a silicon dangling bond back-bonded to three silicon atoms near the interface of HfSiO4 with Si(001) (0.5 Å into the Si from interface 2, the lower (001) face of Si against HfSiO4, total charge 0, reaction: Si-H → H in one of that atom's back bonds) was studied in DFT-r2SCAN (remark: one path at one site in one model; the same calculation in HSE06 missed its lab check), where its activation energy of the forward reaction equals 1.58 eV, its activation energy for the reverse reaction, Ea,r equals 0.13 eV and its reaction energy ΔEr (EFS − EIS) equals 1.45 eV.
Within r2SCAN+rVV10, a surface Si atom (bonded to O and 2 C, and to O of the adsorbate; 1.5 Å below the adsorbate-free surface's top heavy atom) beside reacted 2,2,6,6-tetramethyl-3,5-heptanedione (enol) (turned into C12H23O2 (with CH3 from the slab, on Si)) on amorphous SiO2 with surface densities of 2.1 OSi(CH3)3 and 2.1 OH per nm² (coverage 0.69 per nm²) (remark: one small patch, and a learned potential made the glass; the surface is metastable, as it has a lower form; other products may be lower) is found to have a Si-O bond distance of 1.65 Å, a d_min(Si–C) of 1.85 Å, a maximum Si–C bond length of 1.86 Å and a substrate–adsorbate bond distance d(Si–O) of 1.65 Å.